DFT results

tetragonal Ag1 Pd3 Ta2 (P4mm, tetragonal) by HSE06 → calculated band gap 0.00 eV
tetragonal Au1 Pt2 Zn3 (P4/mmm, tetragonal) by r2SCAN → calculated band gap 0.00 eV
hexagonal Ba1 Mg1 Se2 (P6_3/mmc, hexagonal) by HSE12+SOC → calculated band gap 2.81 eV
hexagonal Al1 B6 Nb2 (P6/mmm, hexagonal) by HSEsol → calculated band gap 0.00 eV
tetragonal Ag1 Ga2 Li1 S4 (I-42m, tetragonal), -1.2% (001) biaxial strain by evGW0@r2SCAN → calculated band gap 3.10 eV
tetragonal Cd2 Cs1 P2 Rb1 (P4mm, tetragonal), -1.6% (001) biaxial strain by r2SCAN+D4+SOC → calculated band gap 0.94 eV
orthorhombic Au1 Ti2 V1 (Ama2, orthorhombic) by HSE06 → calculated band gap 0.00 eV
AgAl (I41/amd) by r2SCAN → calculated band gap 0.00 eV